Simulation summary

SevenNet-l3i5 (machine-learned potential) gives TiCu2Ga (P4/mmm) a volume of 13.9 Å³/atom.
PBEsol+D3(BJ)+SOC gives Cs₂Li₄PSb (#25) a lowest optical phonon at the zone centre (negative if imaginary) of 32.82 cm⁻¹.
PET-MAD-S 1.6 (machine-learned potential) predicts that Ra₂MgF₆ (#139) has a shear modulus (Hill average) of 24.94 GPa, a Young's modulus (Hill average) of 65.50 GPa, an elastic constant C11 of 111.6 GPa, an elastic constant C12 of 29.27 GPa, an elastic constant C13 of 44.92 GPa and an elastic constant C33 of 70.89 GPa.
HSE06 predicts that MgAu₂Al (#123) has a formation energy of -0.47 eV/atom.
GGA-PBEsol predicts that CoPdAgIn (#47) (remark: doubtful: it relaxed to a cell whose proportions differ from the given one's by over 8%) has a formation energy of 0.01 eV/atom.
GGA-PBEsol predicts that Sn₂Si₅Ge (#6) has a longitudinal speed of sound in a polycrystal of 5.773 km/s, a transverse speed of sound in a polycrystal of 3.355 km/s and an elastic Debye temperature of 386.7 K.
GGA-PBEsol predicts that Pb₂CdS₂Se (#164) has an electron effective mass of 0.25 m_e.
GGA-PBEsol gives Sn (#63) (remark: without LO-TO splitting) a highest zone-center phonon of 202 cm-1. When Sn (β-Sn, I41/amd) is measured, the highest zone-centre phonon is 132.5 cm⁻¹ (Γ5 mode, neutron scattering).